[r2SCAN+rVV10] PbAgLiSiS4 (#82), (100) facet: surface energy γ = 0.5 J/m2
[r2SCAN meta-GGA] Mg4FeRh5 (P4/mmm), (111) surface: surface energy γ = 1.9 J/m2
[r2SCAN meta-GGA] Au3Rb2 (#71), (100) facet: surface energy γ = 0.3 J/m2
[r2SCAN meta-GGA] Re2TlKO8 (#4), (010) facet: surface energy γ = 0.1 J/m2
[r2SCAN meta-GGA] Be5Si3 (#63), (061) facet: surface energy γ = 0.5 J/m2
[r2SCAN meta-GGA] Bi2Ti2O7 (Cc), (31-2) surface: surface energy γ = 0.8 J/m2
[r2SCAN+U] WAu4O5 (#82), (101) facet (remark: may be polar): surface energy γ = 0.4 J/m2
[r2SCAN meta-GGA] Ti2ScB6 (#191), (0001) facet: surface energy γ = 3.6 J/m2
[r2SCAN+D4] PNS (P212121), (010) surface: surface energy γ = 0.7 J/m2
[r2SCAN+rVV10] WMo3As8Te8 (P3m1), (0001) surface: surface energy γ = 0.2 J/m2
[r2SCAN meta-GGA] Ta7Ca6N14 (#148), (10-11) facet: surface energy γ = 1.3 J/m2
[r2SCAN meta-GGA] corundum-type In2O3 (R-3c), (10-14) surface: surface energy γ = 1.5 J/m2
[r2SCAN meta-GGA] HfO2 (hafnium dioxide) (#12), (40-1) facet: surface energy γ = 1.2 J/m2
[r2SCAN+rVV10] Be3TeSe2 (Imm2), (132) surface: surface energy γ = 0.6 J/m2
[r2SCAN meta-GGA] Li2Ti3Pt2AuIn3 (I-4m2), (114) surface (remark: may be polar): surface energy γ = 1.6 J/m2
[r2SCAN meta-GGA] Sr3Ba2P3H (#185), (10-12) facet: surface energy γ = 0.5 J/m2
[r2SCAN meta-GGA] Au3V2N (#164), (0001) facet: surface energy γ = 0.9 J/m2
[r2SCAN meta-GGA] Rb2Zn2Sb2I (I4/mmm), (107) surface: surface energy γ = 0.3 J/m2
[r2SCAN meta-GGA] Pd5ScAs (#123), (001) facet: surface energy γ = 1.2 J/m2
[r2SCAN meta-GGA] Ga2In6Sr3BaGe15 (#146), (21-31) facet (remark: perhaps lowered by a distortion): surface energy γ = 0.7 J/m2
[r2SCAN meta-GGA] Pt2Fe6LaNaSb24 (#148), (11-20) facet, spin polarisation off (remark: may be polar): surface energy γ = 1.0 J/m2
[r2SCAN+rVV10] NO2W2F13 (#2), (011) facet: surface energy γ = 0.1 J/m2
[r2SCAN meta-GGA] ZnSi2PN5 (Cm), (11-1) surface (remark: may be polar): surface energy γ = 2.3 J/m2
[r2SCAN meta-GGA] CaLi3SbO5 (#2), (1-22) facet: surface energy γ = 0.9 J/m2
[r2SCAN meta-GGA] Ga4BiSb3 (P-43m), (210) surface: surface energy γ = 0.7 J/m2
[r2SCAN meta-GGA] Zn2NiTi (#216), (100) facet, spin polarisation off: surface energy γ = 2.0 J/m2
[r2SCAN meta-GGA] Sc15Ru20In4Ga (I4/m), (100) surface: surface energy γ = 2.0 J/m2
[r2SCAN+D4] TeS2 (tellurium disulfide) (#166), (0001) facet: surface energy γ = 0.1 J/m2
[r2SCAN meta-GGA] A15 W3Si (#223), (221) facet: surface energy γ = 3.0 J/m2
[r2SCAN meta-GGA] Ga3In2La3O12 (#230), (110) facet: surface energy γ = 1.6 J/m2
[r2SCAN meta-GGA] CaNb2O6 (Pnma), (201) surface: surface energy γ = 0.8 J/m2
[r2SCAN+rVV10] SnBa2 (#225), (331) facet: surface energy γ = 0.5 J/m2